DFT results

We ran DD-PBE0 on HSE06 geometries on titanium-site osmium in antiferrodistortive SrTiO$_3$ (charge +2, spin 1, about C1 symmetry, nucleus: O with 2 Ti at 1.87 to 2.05 Å and 2 Sr at 2.69 to 2.70 Å, 4.29 Å from the atom with the most spin) (remark: some of the distortion may be the host's own) and found that its isotropic part of the ¹⁷O hyperfine tensor is -0.66 MHz, its electron–nuclear dipolar coupling constant T for ¹⁷O (A∥ = A$_{iso}$ + 2T) is -0.79 MHz, its oxygen-17 quadrupole coupling constant (QCC) is -0.86 MHz and its atomic spin population (Voronoi partitioning) is 0.009 electrons.
We ran HSE06 on La on Hf's site next to interstitial Li in monoclinic HfO2 [P21/c] (charge +2, spin 1, about C1 symmetry, nucleus: O with 1 O at 2.10 Å and 4 Hf at 2.17 to 2.49 Å, 4.81 Å from the atom with the most spin) and found that its isotropic part of the ¹⁷O hyperfine tensor is -35.7 MHz, its electron–nuclear dipolar coupling constant T for ¹⁷O (A∥ = A$_{iso}$ + 2T) is -38.1 MHz, its oxygen-17 quadrupole coupling constant (QCC) is -7.21 MHz, its quadrupole asymmetry parameter is 0.07, its atomic spin population (Voronoi partitioning) is 0.463 electrons and its atomic s spin population ρ$_s$ (PAW sphere) is 0.012 electrons.